Simulation summary

[DD-PBE0 on HSE06 geometries] AlN, Li_{Al}–Hf_{Al} complex, q = 0, S = 1/2, approximately C1 symmetry: total aluminum spin population = 0.00 electrons, total hafnium spin population = 0.00 electrons, total lithium spin population = 0.03 electrons, total nitrogen spin population = 0.96 electrons
[PBEsol on HSE06 geometries] α-Al2O3 (R-3c, rhombohedral), La_{Al}–Hf_{Al} complex, q = 0, S = 1/2, approximately C3 symmetry: total aluminum spin population = 0.03 electrons, total hafnium spin population = 0.47 electrons, total lanthanum spin population = 0.18 electrons, total oxygen spin population = 0.31 electrons
[DD-PBE0 on HSE06 geometries] HfZrO4 (Pc, monoclinic), H_{i}–Al_{Hf} complex, ferroelectric orthorhombic phase with alternating (001) planes of Hf and Zr, q = -1, S = 1/2, near-C1 symmetry (remark: this charge is never the stable one): total aluminum spin population = 0.00 electrons, total hydrogen spin population = 0.00 electrons, total hafnium spin population = 0.11 electrons, total oxygen spin population = 0.29 electrons, total zirconium spin population = 0.59 electrons
[HSE06] 3C-SiC, B_{C}–Al_{Si} complex, 3C structure, defect charge -1, electron spin 1/2, nearly C3v-symmetric: total aluminum spin population = 0.15 electrons, total boron spin population = 0.48 electrons, total carbon spin population = 0.29 electrons, total silicon spin population = 0.08 electrons